| compound | case | method | remark | energy barrier measured from the adsorbed state [eV] | apparent activation energy (TS relative to the separated reactants) [eV] | ΔE‡_rev (adsorbed products) [eV] | ΔE‡_overall, largest rise from any state to a subsequent one, desorption step included [eV] |
|---|---|---|---|---|---|---|---|
| silanol-terminated SiO$_{2}$(101) in the α-cristobalite structure, α$_{OH}$ = 4.9 OH/nm² (single silanols only) | reaction O-H* + SiCl4 → O-SiCl3* + HCl (first ligand exchange), surface supercell of 1.63 nm² | rev-vdW-DF2//r2SCAN+rVV10 | r2SCAN+rVV10 missed its lab check on barriers | 0.86 | 0.51 | 1.34 | 0.86 |